Simulation summary

Sn3Pd2Mg4 (C2/m) by hybrid DFT (HSE06) → calculated energy band gap 0.00 eV
AgY3O6 (P-1) by hybrid DFT (HSE06) → calculated energy band gap 2.46 eV
TlLaP2Se6 (P21/c) by hybrid DFT (HSE06) → calculated energy band gap 2.58 eV
ThP2O6F2 (P-3m1) by hybrid DFT (HSE06) → calculated energy band gap 6.88 eV
NaVOF4 (P21/c) by hybrid DFT (HSE06) → calculated energy band gap 5.37 eV
Ta2CrS6 (C2/m) by hybrid DFT (HSE06) → calculated energy band gap 0.46 eV
BaHoFe2O5 (Pmma) by hybrid DFT (HSE06) (remark: 4f levels left out) → calculated energy band gap 1.96 eV
PdKCsS2 (Imm2) by hybrid DFT (HSE06) → calculated energy band gap 2.16 eV